[r²SCAN] trigonal silicon(IV) oxide (SiO2) (space group No. 152), (01-12) face, α-quartz structure, 16.0 Å slab, relaxed in the 1×1 cell, cut between atomic planes 0.23 Å apart, with O outermost on one side and Si on the other (remark: a lower magnetic state may have been missed; may depend on the slab's thickness; the slab may have begun to change phase, so it may depend on the thickness; the clean faces are a reconstruction, which may need heat to form; the indices depend on the axes' setting, which may be turned 180° about c from the usual one; may be a surface state): depth of the highest filled level below the vacuum level (on the side cut with O outermost) = 8.21 eV, depth of the highest filled level below the vacuum level (on the side cut with Si outermost) = 8.12 eV
[r²SCAN on r²SCAN+rVV10 geometries] W(110) (clean surface), C atom (in C5H5; bonded to H and 2 C, and to W of the surface; C-C 1.47 to 1.49 Å, C-surface W 2.13 Å; one of 2 alike) of the adsorbed product of the step CoCp2 → Co(C5H5)* + C5H5*, coverage 0.88 × 10¹⁴ cm⁻² (remark: the product may have lower forms): Bader charge of C (ground state) = -0.25 e, Bader charge of C (with the core hole, counting its charge) = -1.20 e, adsorbate's gain of Bader electrons with the core hole (which overstates the charge transfer) = 0.89, range of the initial-state C 1s shifts over the like atoms (highest less lowest) = 0.06 eV
[r²SCAN+rVV10//rev-vdW-DF2] dissociation of Si3H8* into SiH3SiH2SiH2* and H* on the Si-terminated C54 TiSi2(111) surface precovered with 5.9 I atoms/nm², simulation cell of 1.36 nm² in the surface plane (remark: the same calculation in rev-vdW-DF2 missed its lab check on clean surfaces' barriers; the layer has a lower arrangement that the search missed; the layer rearranges into a higher form than its reference, and a lower one may exist; it binds differently on the clean surface): energy of the transition state less that on the clean surface, both relative to the gas = 0.86 eV
[HSE] beta-trisilicon tetranitride (space group No. 176), Al_Si-C_Si pair, spin state with total moment 1 μB for defect charge -2 and 0 μB for defect charge -3 (remark: the pair isn't bound at some charges; from an extrapolated curve; such barriers missed their lab check, and real ones can be far lower): classical capture barrier from the configuration-coordinate curves (hole capture at charge -3) = 2.33 eV
[r²SCAN+rVV10] freestanding HfO2 membrane with (101) faces and 8 cation layers, derived from the polar oIII polymorph (Pca2_1), bulk P along [001], HCl surface density of 3 per 36 Å² on each of the two faces (remark: not checked against measurements; it may have no barrier to the lower form; only metastable): polar displacement in the film's middle as a share of the bulk's (along the bulk's direction) = 41 %, polar displacement of the cations relative to the anions in the film's middle (in-plane magnitude) = 0.120 Å, polar displacement of the cations relative to the anions in the film's middle (toward the positive face) = 0.051 Å
[optB88-vdW//rev-vdW-DF2] C2H5 adlayer/Al-terminated D0₂₃-ZrAl3(110), simulation cell of 1.47 nm² in the surface plane (remark: not checked against measurements; the surface itself rearranges; at best metastable in rev-vdW-DF2; may be far too high, as forms that rebuild the surface were set aside): mean formation energy per adsorbate (8.8 per nm², against CH4(g) and H2(g)) = 1.51 eV, mean formation energy per adsorbate (10.2 per nm², against CH4(g) and H2(g)) = 1.79 eV
[BEEF-vdW on rev-vdW-DF2 geometries] bare Ni(111), ordered monolayer of the phosphonic acid C12H24F3O3P (R-PO(OH)2 → RPO3H* + ½ H2, R = 12,12,12-trifluorododecyl), 3.21 molecules per nm², 1 per cell (remark: not checked against measurements; uncertain by about 0.2 μB): change in the ferromagnetic slab's spin moment on coating = 0.2 μB per molecule
[HSE] O_i near the Al2O3/Al0.25Ga0.75N(0001) interface, 0.9 Å into the amorphous Al2O3 from interface 1, the Ga face, (0001), of Al0.25Ga0.75N against Al2O3, bonded to 3 Al at charge +1, bonded to 3 Al at charge -2 (remark: one site in one model; the defect moves or rebonds away from this site; this method missed its lab check): transition level above valence band of Al0.25Ga0.75N (0/-2) = 1.76 eV, transition level below conduction band of Al0.25Ga0.75N (0/-2) = 1.96 eV, transition level above valence band of amorphous Al2O3 (0/-2) = 2.06 eV, transition level below conduction band of amorphous Al2O3 (0/-2) = 3.38 eV
[LAK on r²SCAN geometries] amorphous Ga-Zn oxide (Ga:Zn = 1:2), Ga atom (bonded to 4 O at 1.84 to 1.87 Å), defect-free, quenched sample 4 (remark: such values missed their lab check; a learned potential made the glass): quadrupole coupling C_Q of ⁷¹Ga = 9.9 MHz
[DD-PBE0 + transition-state theory with r²SCAN prefactors] H at an interstitial site in amorphous In-Sn-Zn oxide (In:Sn:Zn = 3:1:2 at. ratio), independent structural model 2 with 145 atoms (remark: a learned potential made the glass; the activation energy is too high, to judge by measurements on In-Ga-Zn oxides): log10 of the defect's diffusivity in cm²/s (charge +1, at 100 °C) = -15.2, log10 of the defect's diffusivity in cm²/s (charge +1, at 200 °C) = -12.4, log10 of the defect's diffusivity in cm²/s (charge +1, at 300 °C) = -10.7, log10 of the defect's diffusivity in cm²/s (charge +1, at 400 °C) = -9.4
[r²SCAN+rVV10] ZrO2:Be (Pca2₁, 3.12% cation-site substitution, 1.56% of O sites vacant for charge balance), (111) epitaxial film, biaxial strain of 0%, alloy modelled by one Zr31BeO63 SQS, spatially uniform switching by oxygen transit through the metal planes, via Pbcm (remark: this method missed its lab check; real films switch at far lower fields): intrinsic coercive field from the path's steepest slope (forward) = 23.3 MV/cm, intrinsic coercive field from the path's steepest slope (backward) = 13.3 MV/cm
[r²SCAN] HfB2 (space group P6/mmm), AlB2-type structure, in tension along [0001], other stresses relaxed: strain energy (at 15% tensile strain) = 230.1 meV/atom, strain energy (at 17.5% tensile strain) = 299.4 meV/atom, strain energy (at 20% tensile strain) = 373.7 meV/atom, strain energy (at 22.5% tensile strain) = 451.9 meV/atom, strain energy (at 25% tensile strain) = 533.4 meV/atom, strain energy (at 27.5% tensile strain) = 617.2 meV/atom
[DD-PBE0 on HSE06 geometries] wurtzite aluminium nitride (space group No. 186), Zn_Al-Va_N pair, charge +1, spin 1/2, about Cs symmetry, nucleus: Al with 4 N at 1.87 to 1.92 Å, 2.99 Å from the atom with the most spin, mean of 2 alike (remark: rough, as it's sensitive to the k-mesh; the isotropic part lacks core polarization): isotropic ²⁷Al hyperfine coupling a = 10.6 MHz, axial ²⁷Al hyperfine coupling b (A∥ = a + 2b) = 0.68 MHz
[r²SCAN+rVV10] Rh(111) (clean surface), surface Rh atom (bonded to 9 Rh, and to Cl of the adsorbate; level with the adsorbate-free surface's top heavy atom; one of 6 alike) beside reacted MoOCl4 (split into Cl2MoO (on Rh) and 2 × Cl (on Rh)), coverage 1.01 × 10¹⁴ cm⁻² (remark: other products may be lower): shortest bond length Rh-Rh = 2.63 Å, longest bond length Rh-Rh = 2.74 Å, bond length Rh-Cl (to the adsorbate) = 2.44 Å
[r²SCAN with semicore states] amorphous In-Ga-Zn oxide (In:Ga:Zn = 1:2:1), Ga atom (bonded to 4 O at 1.83 to 1.90 Å), defect-free, quenched sample 5 (remark: such values missed their lab check; a learned potential made the glass): quadrupole coupling C_Q of ⁷¹Ga = 13.5 MHz
[ωB97X-D3(BJ)] gas-phase TS for protolytic formation of Hf(CH3CH2O)I3 from HfI4 and CH3CH2OH with release of HI, along the singlet reaction coordinate: Hf-I distance (breaking bond) = 3.10 Å, Hf-I Mayer bond order (breaking bond) = 0.40, H-O distance (breaking bond) = 1.50 Å, H-O Mayer bond order (breaking bond) = 0.15, Hf-O distance (forming bond) = 1.98 Å, Hf-O Mayer bond order (forming bond) = 0.90
[ωB97M-V/C-PCM//B3LYP-D4] cleavage of the Si–O bond by HF in water for the SiF3-OSi(OH)3 cluster model of SiO2, 2 extra explicit H2O, [etchant] = 1 M, associative pathway (remark: this method missed its lab check): Gibbs energy of the product complex relative to the separated reactants (25 °C) = 32.4 kJ/mol
[r²SCAN] regular silicon-silicon bond with extra nitrogen close to the interface between SiO2 and Si(001) (model 2), z = 1.9 Å into Si, with z = 0 at interface 1 (remark: one site in one model; its rebonding leaves an atom further out short of a bond; not checked against measurements): binding energy (positive if bound) relative to a free N atom (Fermi level at the CBM of Si) = 5.77 eV
[r²SCAN+rVV10 on rev-vdW-DF2 geometries] adsorbate-free NiAl(110), ordered monolayer of the sulfonic acid C4H10O3S (R-SO3H → RSO3* + ½ H2, R = butyl), 4.33 molecules/nm², 1 per cell (remark: this kind of calculation missed its lab check; such changes were mostly too negative): change in work function on coating = -1.48 eV
[TASK on r²SCAN geometries] heavily V-doped ZnO (P6₃mc) at a doping level of 5.9×10²⁰ cm⁻³ (1.39% of Zn replaced), without spin-orbit coupling, periodic arrangement of neutral dopant atoms, undoped bulk r2SCAN cell dimensions (remark: not checked against measurements): shift of the valence band edge on doping (aligned at the host's cores) = -0.025 eV, spectral weight kept by the valence band edge = 95 %, share of the valence band edge on V = 0.1 %, spin splitting of the valence band edge (minority minus majority) = 0.002 eV, shift of the conduction band edge on doping (aligned at the host's cores) = -0.014 eV, spectral weight kept by the conduction band edge = 100 %
[DD-PBE0 on HSE06 geometries] bixbyite yttrium sesquioxide, Cu_Y defect, charge +1, spin 1/2, on the Y site with 6 O at a mean 2.28 Å, about C1 symmetry, nucleus: Cu with 4 O at 1.86 to 1.91 Å, part of the defect, 3.23 Å from the atom with the most spin (remark: transition-metal guests' couplings missed their lab check): isotropic ⁶³Cu hyperfine coupling a = -4.31 MHz, axial ⁶³Cu hyperfine coupling b (A∥ = a + 2b) = 3.34 MHz
[r²SCAN ΔSCF on HSE06 geometries] Al2O3 on Si(001), Al atom (bonded to 4 O at 1.72 to 1.90 Å; 3.2 Å from the defect's centre; 5.9 Å into the amorphous Al2O3 from the other interface) at an O vacancy (charge +2; 6.7 Å into the amorphous Al2O3 from the interface) in a stack (remark: atoms' shifts narrowly missed their lab check; one small model of the interface; includes a wider rearrangement of the stack; atoms move off their sites; a final state kept from drawing electrons into an empty level; the frozen core made Al's shifts 12% off in test molecules): core-level Al 2p binding-energy shift (relative to the same atom without the defect) = 1.24 eV
[rev-vdW-DF2] the reaction TiCpCl3(g) + 1/2 Si2Cl6(g) + 7/2 H2(g) → TiSi(s) + CpH(g) + 6 HCl(g) (remark: this method missed its lab check, putting depositions too far uphill): electronic reaction energy = 5.47 eV, reaction free energy with each gas at 1 bar (200 °C) = 4.02 eV, reaction free energy with each gas at 1 bar (300 °C) = 3.72 eV, reaction free energy with each gas at 1 bar (400 °C) = 3.42 eV
[PBEsol on HSE06 geometries] rutile germanium(IV) oxide (space group No. 136), Ga_Ge defect, charge 0, spin 1/2, about Cs symmetry, nucleus: Ge with 6 O at 1.83 to 2.00 Å, 2.0 Å from the atom with the most spin (remark: the sign means little, as η is near 1): quadrupole coupling eQVzz/h of ⁷³Ge = 13.2 MHz